Simulation summary

SiH4 adsorbed on Si-terminated PtSi(011) (axes b < a < c) carrying 6.3 preadsorbed Cl per nm² (1.58 nm² cell) was studied in RPBE//rev-vdW-DF2 (remark: the same calculation in rev-vdW-DF2 missed its lab check on clean surfaces), where its chemisorption or physisorption energy (negative if bound) equals 0.22 eV and its shift in adsorption energy vs. the clean surface (positive if weaker) equals 0.10 eV.
Within optB88-vdW//rev-vdW-DF2, atomic I on MeCp-precovered (1.9 nm⁻²) Rh(111) (1.57 nm² cell) (remark: the same calculation in rev-vdW-DF2 missed its lab check on clean surfaces) is found to have a chemisorption or physisorption energy (negative if bound) of -3.31 eV.
Within HSE06-D3//r²SCAN+rVV10, BF3 adsorbed on amorphous HfO2 with 6.7 F per nm² (coverage 0.84 per nm², intact) (remark: not checked against measurements; one small patch, and a learned potential made the glass; the surface is metastable, as it has a lower form) is found to have an E_slab+ads − E_slab − E_ads,free of -1.53 eV.
CH3OH coadsorbed with acac on Ru(0001) (acac preadsorbed at 2.5 nm⁻²) (1.59 nm² cell, acac: acetylacetonate) was studied in optB88-vdW//rev-vdW-DF2 (remark: the same calculation in rev-vdW-DF2 missed its lab check on clean surfaces), where its chemisorption or physisorption energy (negative if bound) equals -0.89 eV.
HCHO on Ir(111) at an initial Cp coverage of 1.9 nm⁻² (1.61 nm² cell) was studied in rev-vdW-DF2 (remark: this method missed its lab check on clean surfaces; the layer has a lower arrangement that the search missed), where its chemisorption or physisorption energy (negative if bound) equals -1.03 eV.
Si3H8 on Ni/Si-terminated NiSi(111) with preadsorbed acac (1.9 nm⁻²) (1.54 nm² cell, acac: acetylacetonate) was studied in r²SCAN+rVV10//rev-vdW-DF2 (remark: the same calculation in rev-vdW-DF2 missed its lab check on clean surfaces; an adsorbed state may be short-lived), where its chemisorption or physisorption energy (negative if bound) equals -0.54 eV.
Within rev-vdW-DF2, HMDS/bare Cu(100) (coverage 0.99 per nm², intact) (remark: the same calculation in r2SCAN+rVV10 missed its lab check) is found to have an E_slab+ads − E_slab − E_ads,free of -0.67 eV.
AlCl3 on Al-terminated Al3Ta(110) with 3.6 preadsorbed N(CH3)2 per nm² (1.4 nm² cell) was studied in RPBE//rev-vdW-DF2 (remark: the same calculation in rev-vdW-DF2 missed its lab check on clean surfaces), where its chemisorption or physisorption energy (negative if bound) equals -0.05 eV and its shift in adsorption energy vs. the clean surface (positive if weaker) equals 1.41 eV.
CF4 adsorbed on bare Ni(111) (coverage 1.20 per nm², intact) was studied in r²SCAN+rVV10 (remark: this method missed its lab check), where its E_slab+ads − E_slab − E_ads,free equals -0.23 eV.
Co(iPr-amd)2 adsorbed on Si-terminated CoSi2(111) precovered with 4.0 CH3 per nm² (1.49 nm² cell, iPr-amd: N,N'-diisopropylacetamidinate) was studied in rev-vdW-DF2 (remark: this method missed its lab check on clean surfaces), where its chemisorption or physisorption energy (negative if bound) equals -1.31 eV.
HBr on the clean zb-ZnS(110) surface (coverage 0.82 per nm², intact) was studied in HSE06-D3//r²SCAN+rVV10 (remark: the same calculation in r2SCAN+rVV10 missed its lab check; at best metastable, as a reacted form is lower in r2SCAN+rVV10), where its E_slab+ads − E_slab − E_ads,free equals -0.47 eV.
Within optB88-vdW//rev-vdW-DF2, adsorbed SiH4 on tetragonal MoSi2(112) (Si termination, 6.5 I/nm² preadsorbed) (1.24 nm² cell) (remark: the same calculation in rev-vdW-DF2 missed its lab check on clean surfaces; the surface itself rearranges; the layer has a lower arrangement that the search missed) is found to have a chemisorption or physisorption energy (negative if bound) of -0.37 eV and a shift in adsorption energy vs. the clean surface (positive if weaker) of -0.09 eV.
Within HSE06-D3//r²SCAN+rVV10, MoCl5 on clean Si0.5Ge0.5(100)-p(2×2) with buckled dimers (coverage 0.82 per nm², intact) (remark: the same calculation in r2SCAN+rVV10 missed its lab check; the gap nearly closes, so it's sensitive to the cell and method; one random arrangement of the alloy; at best metastable, as a reacted form is lower in r2SCAN+rVV10) is found to have an E_slab+ads − E_slab − E_ads,free of -3.57 eV.
Within ωB97M-V//r²SCAN+rVV10, Si2H6 adsorbed on freestanding monolayer h-BN (coverage 0.74 per nm², intact) (remark: not checked against measurements) is found to have an E_slab+ads − E_slab − E_ads,free of -0.35 eV.
atomic F adsorbed on Si-terminated MnP-type RhSi(011) (axes b < a < c) precovered with 10.1 F per nm² (1.58 nm² cell) was studied in optB88-vdW//rev-vdW-DF2 (remark: the same calculation in rev-vdW-DF2 missed its lab check on clean surfaces; the surface itself rearranges; the layer has a lower arrangement that the search missed; may include a further rebuilding of the surface), where its chemisorption or physisorption energy (negative if bound) equals -5.08 eV.
C2H4 on an initially clean (100) surface of MgO (coverage 0.71 per nm², intact) was studied in r²SCAN+rVV10, where its E_slab+ads − E_slab − E_ads,free equals -0.32 eV.
Within r²SCAN+rVV10//rev-vdW-DF2, CoCp(CO)2 adsorbed on Co/Si-terminated CoSi(100) precovered with 5.1 I per nm² (1.56 nm² cell) (remark: the same calculation in rev-vdW-DF2 missed its lab check on clean surfaces; the slab's lower magnetic state isn't used) is found to have a chemisorption or physisorption energy (negative if bound) of -0.66 eV and a shift in adsorption energy vs. the clean surface (positive if weaker) of 1.84 eV.
Within ωB97M-V//r²SCAN+rVV10, C2H6 adsorbed on chlorinated rutile TiO2(110), with 2.6 terminal Cl and 2.6 bridging Cl per nm² (coverage 0.87 per nm², intact) (remark: not checked against measurements; depends on the slab's thickness) is found to have an E_slab+ads − E_slab − E_ads,free of -0.55 eV.
Within RPBE-D3//r²SCAN+rVV10, O2 adsorbed on an amorphous Si3N4 surface carrying 4.3 F and 4.3 NH per nm² (coverage 0.86 per nm², intact) (remark: not checked against measurements; one small patch, and a learned potential made the glass; the surface is metastable, as it has a lower form; at best metastable, as a reacted form is lower in r2SCAN+rVV10) is found to have an E_slab+ads − E_slab − E_ads,free of -0.16 eV.
Within rev-vdW-DF2//r²SCAN+rVV10, SiMe3F adsorbed on bare monoclinic ZrO2(-111) (coverage 0.75 per nm², intact) (remark: not checked against measurements; at best metastable, as a reacted form is lower in r2SCAN+rVV10) is found to have an E_slab+ads − E_slab − E_ads,free of -0.86 eV.
Al(C2H5)I2 adsorbed on Al/Cu-terminated θ-CuAl2(101) was studied in optB88-vdW//rev-vdW-DF2 (remark: the same calculation in rev-vdW-DF2 missed its lab check; some starts fell apart, so it may be short-lived), where its chemisorption or physisorption energy (negative if bound) equals -1.87 eV and its ΔEf [Al(s), CH4(g), HI(g), H2(g) reference] equals -2.63 eV.
Within rev-vdW-DF2, CO adsorbed on (112)-oriented, Si-terminated tetragonal WSi2 after predeposition of 14.5 Si atoms per nm² (1.24 nm² cell) (remark: this method missed its lab check on clean surfaces; the surface itself rearranges; the search may have missed a lower arrangement of the layer) is found to have a chemisorption or physisorption energy (negative if bound) of -1.14 eV and a shift in adsorption energy vs. the clean surface (positive if weaker) of -0.29 eV.
Within RPBE-D3//r²SCAN+rVV10, HCOOH adsorbed on fluorinated β-Ga2O3(010) with 2.9 terminal and 8.7 bridging F per nm² (coverage 0.73 per nm², intact) (remark: not checked against measurements; the surface is metastable, as it has a lower form) is found to have an E_slab+ads − E_slab − E_ads,free of -1.17 eV.
Within r²SCAN+rVV10//rev-vdW-DF2, H2 adsorbed on Mo(321) already carrying 7.2 Cl adatoms per square nanometre (1.11 nm² cell) (remark: the same calculation in rev-vdW-DF2 missed its lab check on clean surfaces) is found to have a chemisorption or physisorption energy (negative if bound) of -0.34 eV.
Within rev-vdW-DF2, CH3CCH adsorbed on Al/Cu-terminated η2-CuAl(001) (axes b < c < a) (remark: this method missed its lab check) is found to have a chemisorption or physisorption energy (negative if bound) of -1.94 eV and an E_form using CH4 gas and H2 gas as references of 2.89 eV.
Within r²SCAN+rVV10//rev-vdW-DF2, SiCl4 adsorbed on Si-terminated IrSi(011) (axes b < a < c) carrying 19.1 preadsorbed Ir per nm² (1.57 nm² cell) (remark: the same calculation in rev-vdW-DF2 missed its lab check on clean surfaces; the surface itself rearranges) is found to have a chemisorption or physisorption energy (negative if bound) of -0.82 eV.
Within RPBE-D3//r²SCAN+rVV10, SiMe3(NHSiMe3) adsorbed on bare bixbyite Y2O3(111) (coverage 0.52 per nm², intact) (remark: not checked against measurements) is found to have an E_slab+ads − E_slab − E_ads,free of -1.41 eV.
CO2 over fluorinated c-In2O3(111) (bixbyite, 3.4 F_br per nm²) (coverage 0.56 per nm², intact) was studied in RPBE-D3//r²SCAN+rVV10 (remark: not checked against measurements; a bond of the surface opens), where its E_slab+ads − E_slab − E_ads,free equals 0.22 eV.
Within HSE06-D3//r²SCAN+rVV10, acetylacetone (enol) adsorbed on α-cristobalite SiO2(101) with 4.9 Si-H per nm² (coverage 0.61 per nm², intact) (remark: not checked against measurements; at best metastable, as a reacted form is lower in r2SCAN+rVV10) is found to have an E_slab+ads − E_slab − E_ads,free of -0.46 eV.
Within rev-vdW-DF2, MoI4 on Si-terminated Mo3Si(110) with 5.9 I atoms per nm² preadsorbed (1.35 nm² cell) (remark: this method missed its lab check on clean surfaces) is found to have a chemisorption or physisorption energy (negative if bound) of -0.52 eV.
Within r²SCAN+rVV10, HBr on the GaN(0001) surface with three Cl atoms per four top-layer Ga (coverage 0.95 per nm², intact) (remark: not checked against measurements; the slab has an unscreened polarization field) is found to have an E_slab+ads − E_slab − E_ads,free of -0.20 eV.
CH2CNH adsorbed on Pt(111) was studied in optB88-vdW//rev-vdW-DF2 (remark: the same calculation in rev-vdW-DF2 missed its lab check), where its chemisorption or physisorption energy (negative if bound) equals -1.90 eV and its ΔE_form with CH4, NH3 and H2 gases as the energy reference equals 2.33 eV.